Simulation summary

Crystal, Case, Functional, Remark, Shortest Cl(adsorbate)-Ti(surface) bond length [Å], Shortest B(adsorbate)-O(surface) bond length [Å], Maximum adsorption-induced B–Cl bond length change [Å]
"BCl3 adsorbed on bare tetragonal SrTiO3(001), TiO2-ended", "coverage 0.83 per nm², intact", r2SCAN+rVV10, the real surface's reconstruction is left out, 2.54, 1.39, 0.213